DFT results

The (11-20) surface of B2PSb in R3m (6.9 Å film) was studied in sX-LDA (remark: doubtful: it includes the strain energy of another functional's geometry), where its surface formation energy equals 1.36 J/m².